Benchmark for Rb2LiFeF6 (Fm-3m)

Lattice constant a: measured: 8.244 Å (elpasolite, metastable high-pressure phase, diffraction) | calculated: r2SCAN 8.176 Å